FeMoV4 (P4/mmm) by r²SCAN -> formation energy per atom -0.10 eV atom⁻¹
MoNa5O4N (Cmcm) by r²SCAN -> bulk modulus divided by modulus of rigidity 1.80, speed of sound (longitudinal) 5.90 km s⁻¹, transverse sound velocity 3.33 km s⁻¹, average acoustic velocity 3.70 km s⁻¹, ΘD 461 K, minimal lattice thermal conductivity (k_min) 1.2 W/(m·K)
AlGa2Ni4Sc (R-3m) by r²SCAN -> ħω_p (intraband, unscreened) 5.55 eV, lowest principal unscreened plasma frequency 5.16 eV, energy of the lowest plasmon mode 16.14 eV, plasmonic figure of merit −ε′/ε″ at 633 nm 0.03, solar absorptance of an opaque sample 42 %, VLT (10 nm film) 31 %
V2TlKBr8 (R-3) by r2SCAN+U+rVV10 -> n-type DOS effective mass 16 m_e, effective conduction band density of states (300 K) 1.5e+21 per cm³, separation between the lowest conduction band and the next one of the same spin 0.03 eV, effective hole mass 13 m_e, DOS effective mass m*_DOS (holes) 13 m_e, effective DOS Nv (T = 300 K) 1.1e+21 per cm³
Zn5Ir6Ge (Cmmm) by r²SCAN -> mean interband ε″ (800–2500 nm) 15
Pd2RhO6 (P42/mnm) by r²SCAN -> average partial charge on palladium by Bader partitioning 1.57 e, average partial charge on rhodium by Bader partitioning 1.77 e, average partial charge on oxygen by Bader partitioning -0.82 e
NaCsSe (P4/nmm) by r2SCAN+rVV10 -> electron eff. mass (ab plane) 0.27 m_e, me*[001] 0.28 m_e
BaPtAl3 (I4mm) by r²SCAN -> imaginary dielectric function ε2 (interband only) at 3 eV 9.2, imaginary dielectric function ε2 (interband only) at 5 eV 6.3
MnY2S4 (Cmc21) by r²SCAN -> hole effective mass along c 2.3 m_e, m*h,b 5.0 m_e, m*h,a 7.6 m_e
ZrTiCSb (P-6m2) by r²SCAN -> formation energy per atom -0.81 eV atom⁻¹
AlAuAg14 (Amm2) by r²SCAN -> formation energy per atom -0.03 eV atom⁻¹
CuFr2BrCl6 (I4/mmm) by r2SCAN+rVV10 -> Vzz(Fr) -0.141 ×10²¹ V/m², EFG asymmetry parameter η at the Fr site 0.00, Vzz(Cu) -11.1 ×10²¹ V/m², EFG asymmetry parameter η at the Cu site 0.00, absolute value of the nuclear quadrupole coupling constant of copper 59.2 MHz, Cu NQR frequency ν_NQR (highest line) 29.6 MHz
MgFeO4B warwickite by r2SCAN+U -> magnetization M 0.00 Bohr magnetons per atom
Zn2VTi5 (I4/mmm) by r²SCAN -> average partial charge on titanium by Bader partitioning 0.58 e, average partial charge on vanadium by Bader partitioning -0.89 e, average partial charge on zinc by Bader partitioning -1.00 e
ZrFe6Ge4 (R-3m) by r²SCAN -> formation energy per atom -0.22 eV atom⁻¹
NiSiSe3 (C2/m) by r2SCAN + SOC -> valence-band spin splitting Δv 0.00 meV, valence-band spin-splitting coefficient α 0.00 eV Å, conduction-band spin splitting 0.00 meV, k-linear conduction-band spin-splitting coefficient 0.00 eV Å